Relaxed structures from a DFT study of interstitial H near the interface of HfO2 on GaN(0001)

They can include metastable forms and reference structures, such as a clean host or a free molecule. Learned potentials proposed many of the starting structures, and made any amorphous part.

A periodic cell (Ga150H9Hf72N150O146, charge -1), relaxed in HSE06:
527
Lattice="11.037 11.47 0 -11.92 11.47 0 0.3635 -0.1144 23.3649" pbc="T T T"
N -2.529 2.597 0.079
N 2.57 3.973 0.11
N -0.502 4.719 0.144
N -6.589 6.385 0.117
N 4.893 6.385 0.116
N 1.837 7.024 0.138
N -1.229 7.872 0.092
N -10.485 10.251 0.122
N 0.995 10.255 0.112
N -5.2 11.891 0.087
N 6.279 11.891 0.088
N -2.969 14.071 0.088
N -6.14 14.844 0.081
N 5.336 14.845 0.079
N 2.126 15.446 0.116
N 1.393 18.494 0.147
N -1.671 19.341 0.104
N 0.57 1.583 0.185
N -4.481 8.636 0.202
N 6.998 8.634 0.212
N -7.313 9.344 0.22
N 4.167 9.345 0.212
N 0.13 13.061 0.189
N -0.945 16.192 0.157
N -3.472 5.635 0.266
N -2.15 10.927 0.326
N 9.33 10.924 0.338
N -3.913 17.106 0.278
N -8.252 12.445 0.367
N 3.226 12.449 0.365
Ga 4.375 4.568 0.719
Ga 0.555 8.429 0.7
Ga -2.662 9.078 0.722
Ga 3.931 16.038 0.721
Ga 0.111 19.898 0.71
Ga -3.104 20.547 0.733
Ga -0.746 2.907 0.819
Ga 1.261 5.259 0.796
Ga -1.645 6.107 0.819
Ga -5.639 10.075 0.848
Ga 5.838 10.076 0.85
Ga -8.682 10.593 0.772
Ga 2.799 10.596 0.766
Ga -3.436 12.314 0.792
Ga 8.043 12.314 0.794
Ga -1.187 14.38 0.826
Ga -4.373 15.256 0.784
Ga 7.106 15.254 0.777
Ga 0.819 16.73 0.804
Ga -2.088 17.577 0.832
Ga -4.848 6.86 0.942
Ga 3.556 7.607 0.889
Ga -6.529 13.094 0.874
Ga 4.95 13.095 0.874
Ga -9.675 13.666 0.897
Ga 1.805 13.67 0.901
Ga 3.113 19.077 0.894
Ga -11.815 11.385 0.996
Ga -0.339 11.387 0.986
Ga -5.291 18.329 0.951
N -3.905 3.809 2.746
N 4.448 4.576 2.713
N 0.513 8.395 2.695
N -2.599 9.136 2.716
N 4.001 16.044 2.718
N 0.069 19.863 2.712
N -3.041 20.606 2.731
N -0.802 3 2.782
N 1.358 5.315 2.751
N -1.705 6.1 2.767
N -4.819 6.858 2.841
N 3.578 7.621 2.812
N -5.652 9.974 2.8
N 5.824 9.975 2.802
N -8.749 10.664 2.763
N 2.734 10.667 2.754
N -3.451 12.231 2.756
N 8.026 12.233 2.759
N -6.541 13.01 2.805
N 4.937 13.01 2.804
N -9.653 13.722 2.828
N 1.827 13.727 2.834
N -1.244 14.473 2.793
N -4.344 15.284 2.756
N 0.913 16.787 2.766
N -2.145 17.572 2.785
N 3.133 19.09 2.82
N -0.379 11.417 2.879
N -5.259 18.326 2.853
N -0.817 22.886 2.891
Ga -2.574 2.537 3.417
Ga 2.7 4.055 3.392
Ga -0.395 4.8 3.403
Ga -3.465 5.585 3.415
Ga 4.882 6.335 3.436
Ga 1.796 7.104 3.391
Ga -1.255 7.894 3.373
Ga -4.344 8.664 3.416
Ga 7.127 8.665 3.418
Ga -7.42 9.417 3.408
Ga 4.053 9.414 3.412
Ga -10.498 10.14 3.431
Ga 0.983 10.143 3.414
Ga -2.169 10.907 3.417
Ga 9.308 10.914 3.419
Ga -5.208 11.741 3.432
Ga 6.27 11.742 3.434
Ga -8.311 12.448 3.41
Ga 3.168 12.447 3.409
Ga -3.019 14.003 3.414
Ga -6.124 14.805 3.396
Ga 5.355 14.804 3.394
Ga 2.254 15.529 3.405
Ga -0.838 16.272 3.415
Ga -3.904 17.058 3.434
Ga 4.445 17.804 3.428
Ga 1.353 18.575 3.402
Ga -1.698 19.365 3.388
Ga 0.502 1.752 3.471
Ga 0.062 13.217 3.465
N 2.719 4.052 5.338
N 1.811 7.111 5.342
N -1.262 7.885 5.33
N -6.112 14.778 5.349
N 5.36 14.778 5.347
N 0.495 1.769 5.409
N -2.574 2.531 5.379
N -0.388 4.819 5.354
N -3.485 5.587 5.352
N 4.902 6.355 5.38
N -4.341 8.646 5.37
N 7.129 8.648 5.373
N -7.429 9.403 5.364
N 4.043 9.398 5.368
N 0.958 10.174 5.356
N -2.152 10.919 5.37
N 9.324 10.928 5.372
N -5.215 11.706 5.373
N 6.262 11.708 5.375
N -8.315 12.455 5.358
N 3.162 12.46 5.357
N 0.056 13.234 5.402
N -3.02 13.994 5.377
N 2.262 15.536 5.363
N -0.832 16.289 5.378
N -3.911 17.063 5.384
N 4.464 17.823 5.372
N 1.367 18.583 5.365
N -1.707 19.358 5.358
N 0.511 21.631 5.384
Ga 2.278 2.269 5.982
Ga 4.474 4.57 5.992
Ga 1.386 5.322 5.983
Ga -1.714 6.102 5.982
Ga -4.801 6.868 6.005
Ga 6.669 6.87 6.013
Ga 3.56 7.622 6.024
Ga 0.495 8.393 5.992
Ga -2.573 9.135 6.042
Ga 8.887 9.153 6.026
Ga -5.664 9.915 6.003
Ga 5.802 9.918 6.007
Ga -8.754 10.673 5.998
Ga 2.721 10.674 5.997
Ga -0.383 11.435 5.996
Ga 11.093 11.444 6.002
Ga -3.453 12.201 6.018
Ga 8.022 12.215 6.019
Ga -6.546 12.98 5.971
Ga 4.93 12.982 5.971
Ga 1.835 13.738 5.982
Ga -1.261 14.512 6.033
Ga -4.345 15.272 5.998
Ga 7.131 15.276 5.994
Ga 4.033 16.041 5.991
Ga 0.933 16.803 6.008
Ga -2.144 17.577 6.012
Ga 3.138 19.097 5.999
Ga 0.049 19.854 6.019
Ga -0.815 3.065 6.06
N 2.287 2.253 7.926
N 4.504 4.565 7.934
N 1.437 5.28 7.907
N -1.789 6.086 7.902
N 0.498 8.457 7.912
N -8.76 10.671 7.945
N 2.724 10.689 7.943
N -0.388 11.47 7.948
N -6.533 12.961 7.91
N 4.94 12.964 7.91
N 1.837 13.743 7.927
N -4.331 15.267 7.949
N 7.126 15.259 7.944
N 4.04 16.041 7.934
N -0.801 3.091 8.029
N -4.827 6.877 7.964
N 6.665 6.875 7.973
N 3.536 7.616 7.984
N -2.562 9.13 7.996
N 8.886 9.16 7.983
N -5.671 9.906 7.951
N 5.794 9.91 7.955
N 11.093 11.463 7.954
N -3.448 12.187 7.97
N 8.025 12.202 7.971
N -1.251 14.523 8.006
N 0.933 16.806 7.976
N -2.15 17.577 7.975
N 3.127 19.097 7.96
N 0.039 19.858 7.977
Ga 2.738 4.037 8.532
Ga -8.299 12.465 8.536
Ga 3.178 12.472 8.536
Ga -6.109 14.741 8.534
Ga 5.36 14.741 8.533
Ga 2.282 15.52 8.543
Ga 0.524 1.776 8.591
Ga -3.5 5.591 8.567
Ga 4.879 6.36 8.596
Ga 1.702 7.087 8.642
Ga -4.333 8.655 8.631
Ga 7.117 8.662 8.634
Ga -7.431 9.406 8.592
Ga 4.026 9.394 8.597
Ga 0.942 10.198 8.551
Ga -2.118 10.904 8.638
Ga 9.352 10.936 8.637
Ga -5.226 11.681 8.581
Ga 6.247 11.687 8.583
Ga 0.088 13.225 8.591
Ga -3.026 13.969 8.579
Ga 8.463 13.994 8.581
Ga -0.832 16.321 8.636
Ga -3.926 17.067 8.581
Ga 4.454 17.827 8.591
Ga 1.371 18.595 8.605
Ga -1.73 19.357 8.643
Ga 0.496 21.66 8.562
Ga -0.359 4.983 8.679
Ga -1.211 7.804 8.676
H 0.046 6.604 9.321
N 2.755 4.041 10.48
N -3.504 5.588 10.528
N -7.456 9.416 10.549
N 0.932 10.192 10.495
N -5.224 11.672 10.528
N 6.255 11.671 10.53
N -8.279 12.478 10.462
N 3.198 12.478 10.462
N -6.108 14.724 10.461
N 5.369 14.724 10.461
N 2.318 15.508 10.481
N -3.939 17.058 10.532
N 0.492 21.664 10.498
N 0.565 1.754 10.57
N 4.886 6.354 10.567
N -4.378 8.679 10.586
N 7.114 8.677 10.589
N 4.035 9.422 10.558
N -2.104 10.944 10.605
N 9.376 10.935 10.603
N 0.123 13.236 10.567
N 8.44 13.946 10.556
N -3.03 13.958 10.551
N -0.818 16.327 10.647
N 4.431 17.825 10.559
N 1.353 18.587 10.589
N -1.734 19.351 10.601
N -0.392 4.813 10.737
N 1.836 7.13 10.67
N -1.338 7.92 10.674
Ga -4.375 15.256 11.046
Ga 7.107 15.257 11.047
Ga 2.364 2.271 11.118
Ga -0.814 3.005 11.081
Ga 4.516 4.53 11.114
Ga 1.45 5.285 11.144
Ga -4.813 6.894 11.135
Ga 6.668 6.892 11.142
Ga 0.456 8.437 11.126
Ga -8.776 10.719 11.079
Ga 2.7 10.714 11.079
Ga 1.926 13.737 11.121
Ga -1.248 14.498 11.066
Ga 4.082 15.999 11.113
Ga 1.024 16.75 11.13
Ga 0.025 19.919 11.118
Ga 3.584 7.663 11.21
Ga -0.341 11.445 11.245
Ga -3.481 12.144 11.154
Ga 7.995 12.139 11.161
Ga -6.527 12.961 11.158
Ga 4.951 12.96 11.158
Ga 3.121 19.126 11.186
Ga -1.776 6.124 11.31
Ga 8.876 9.16 11.336
Ga -5.713 9.938 11.26
Ga 5.771 9.942 11.267
Ga 11.138 11.447 11.25
Ga -2.218 17.592 11.292
Ga -2.629 9.181 11.368
O -0.898 2.738 12.932
H 8.858 9.248 12.892
H -2.734 9.339 12.921
O -8.973 11.019 12.866
O 2.503 11.031 12.866
O -1.322 14.265 12.918
O 7.065 15.147 12.922
O -4.405 15.152 12.917
O -7.122 15.692 12.945
O 4.354 15.702 12.942
O 1.612 16.741 12.946
O 2.499 2.381 13.02
O 2.072 5.261 12.963
O -5.088 6.898 12.981
O 6.413 6.887 12.988
O 0.636 8.642 13.009
O -6.554 12.741 12.961
O 4.921 12.746 12.961
O 2.059 13.866 13.018
O 0.189 20.095 12.994
O -2.262 6.233 13.085
O 3.41 7.883 13.107
O -5.839 9.923 13.125
O 5.658 9.921 13.133
O -11.58 11.542 13.126
O -0.105 11.558 13.121
O -3.62 12.092 13.079
O 7.858 12.074 13.089
O -2.647 17.713 13.069
O 2.945 19.334 13.075
Hf 1.552 7.054 13.879
Hf -3.105 13.941 13.89
Hf 8.361 13.935 13.898
Hf 1.093 18.517 13.892
Hf 0.697 1.925 13.982
Hf 0.256 13.404 13.977
Hf -5.04 5.107 14.079
Hf -5.49 16.561 14.082
Hf -6.345 8.04 14.178
Hf 5.156 8.033 14.191
Hf -8.003 12.294 14.162
Hf 3.475 12.299 14.165
Hf 3.342 4.347 14.337
Hf -10.251 10.202 14.333
Hf 1.23 10.204 14.332
Hf 2.902 15.817 14.334
O 4.705 6.032 14.618
Hf -4.599 11.081 14.595
Hf 6.879 11.084 14.615
O 4.261 17.505 14.617
O -0.035 5.998 14.683
O -0.479 17.462 14.694
O -2.487 4.093 15.05
Hf -2.046 6.187 15.009
O -4.68 9.012 14.989
O 6.824 9.011 14.99
O -2.931 15.568 15.043
Hf -2.49 17.659 15.004
O 1.484 3.411 15.199
O -8.397 10.459 15.171
O 3.079 10.465 15.175
O -10.047 12.273 15.153
O 1.435 12.288 15.152
O 1.039 14.888 15.197
O -1.018 1.835 15.375
O 2.416 5.919 15.426
O -1.46 13.305 15.356
O 1.974 17.385 15.426
O 1.456 8.282 15.479
O -6.344 11.85 15.542
O 5.127 11.858 15.546
O -4.174 13.183 15.497
O 7.299 13.173 15.504
O -7.943 13.992 15.455
O 3.533 14.006 15.452
O 1.007 19.754 15.477
O -4.044 6.293 15.564
O -4.487 17.755 15.556
O -0.152 10.167 15.797
O -5.899 15.556 15.776
O 5.587 15.562 15.771
O -0.593 21.633 15.801
O -2.944 10.737 15.865
O 8.545 10.741 15.874
O -7.196 8.383 16.113
O 4.293 8.388 16.116
O -1.793 7.947 16.228
O -2.231 19.414 16.225
Hf 0.7 4.956 16.321
Hf 0.255 16.423 16.329
Hf -3.644 8.872 16.661
Hf 7.849 8.88 16.667
Hf -1.204 11.654 16.671
Hf 10.283 11.656 16.678
Hf -5.902 13.691 16.69
Hf 5.577 13.698 16.692
Hf -2.095 3.142 16.895
O -1.495 5.263 16.859
Hf -7.284 10.39 16.858
Hf 4.194 10.395 16.858
Hf -2.547 14.611 16.887
O -1.946 16.737 16.857
Hf 2.983 7.134 16.998
Hf -9.39 13.688 17.039
Hf 2.085 13.686 17.037
Hf 2.542 18.596 17.004
O 6.234 10.168 17.149
Hf -0.002 8.588 17.165
O -5.25 10.159 17.158
Hf -0.443 20.058 17.169
O 4.659 5.867 17.315
O 4.215 17.332 17.316
O 2.437 4.348 17.354
Hf -4.795 5.46 17.41
O 1.99 15.818 17.359
Hf -5.237 16.931 17.41
O 0.728 6.597 17.505
O 0.402 12.686 17.547
O 0.283 18.067 17.509
O 0.852 1.211 17.554
O -0.093 3.614 17.614
O -4.376 14.921 17.57
O 7.105 14.92 17.57
O -0.549 15.085 17.615
O -8.367 11.99 17.71
O 3.106 11.991 17.713
O -4.561 7.5 17.892
O 6.929 7.502 17.889
O 2.059 8.898 17.866
O 1.615 20.362 17.867
O -2.115 12.914 18.029
O 9.372 12.913 18.04
O -7.49 14.299 18.1
O 3.984 14.297 18.102
O -0.85 10.202 18.182
O -1.286 21.668 18.191
O -5.804 12.39 18.347
O 5.673 12.391 18.346
O -3.282 9.577 18.674
O 8.2 9.583 18.677
Hf 3.831 4.736 18.796
O -3.063 5.797 18.823
Hf 3.389 16.202 18.799
O -3.512 17.261 18.829
Hf -1.095 5.624 18.859
O -7.066 9.851 18.855
O 4.418 9.854 18.854
Hf -1.546 17.09 18.86
O 3.071 6.72 19.067
O -1.039 7.65 19.119
O 2.627 18.185 19.073
O -1.496 19.115 19.124
Hf 0.056 2.265 19.194
Hf -5.102 10.567 19.174
Hf 6.379 10.57 19.172
Hf -0.392 13.735 19.194
O -6.05 16.316 19.242
O 5.429 16.314 19.243
O 2.138 2.74 19.328
O 1.682 14.215 19.33
O -1.397 3.725 19.645
Hf -7.578 12.627 19.611
Hf 3.903 12.622 19.613
Hf -3.572 7.59 19.71
Hf -8.629 8.92 19.72
Hf 2.855 8.919 19.717
O -1.841 15.195 19.652
Hf -4.007 19.061 19.711
Hf -1.83 10.478 19.947
Hf 9.651 10.481 19.953
O -0.069 0.564 20.31
O -0.513 12.033 20.305
O -5.045 8.91 20.435
O 6.437 8.911 20.433
O -9.148 10.695 20.377
O 2.337 10.696 20.374
O -3.557 11.638 20.434
O 7.923 11.64 20.436
O -6.201 11.538 20.741
O 5.282 11.536 20.741
O -6.363 13.978 20.692
O 5.116 13.975 20.693
O 1.368 5.116 20.769
O 0.92 16.586 20.784
O 1.356 7.889 20.85
O 0.908 19.356 20.853
O 3.911 4.704 20.952
O -2.438 8.74 20.99
O 3.466 16.172 20.953
O -2.881 20.213 20.997
O -1.407 5.9 21.069
O -7.481 7.924 21.133
O 4.005 7.92 21.129
Hf -5.757 15.881 21.149
O -1.854 17.37 21.076
O -4.591 6.46 21.179
O -0.32 9.867 21.245
Hf 5.72 15.879 21.152
O -5.028 17.931 21.179
O 0.201 2.848 21.291
Hf -0.637 7.832 21.295
O -8.962 12.946 21.326
O 2.516 12.947 21.322
O -0.247 14.314 21.296
O -3.983 14.884 21.279
O 7.495 14.885 21.277
Hf -1.082 19.301 21.302
O -0.763 21.338 21.255
Hf 2.146 3.341 21.433
Hf 2.643 6.438 21.435
Hf 1.697 14.809 21.438
Hf 2.199 17.907 21.44
Hf -4.821 12.812 21.502
Hf 6.66 12.813 21.503
Hf -10.479 11.414 21.623
Hf 1.001 11.412 21.616
Hf -1.476 3.926 21.677
Hf -1.92 15.396 21.682
Hf -5.7 8.022 22.068
Hf 5.783 8.023 22.068
H -3.213 5.755 22.642
H -1.683 10.814 22.683
H 9.801 10.807 22.694
H -7.941 12.433 22.715
H 3.535 12.441 22.714
H -3.652 17.228 22.653
